Calculated properties

Within rVV10, a sheet of HfTeSe4 in P2/m (1 layer) is found to have an ionisation energy of 5.83 eV. Within DFT (r2SCAN), the (010) surface of AuSrSbSe₃ in P2₁/m (t_film = 6.0 Å) is found to have an ionisation energy of 4.85 eV. Within HSEsol, the (100) surface of In2PSb in C2 (10.9 Å film) (remark: doubtful: the k-mesh, or the interpolation on it, may be too coarse) is found to have an ionisation energy of 5.16 eV. The (001) surface of AlP in P42/mnm (11.7 Å film) was studied in hybrid DFT (HSE06), where its ionisation energy equals 6.10 eV.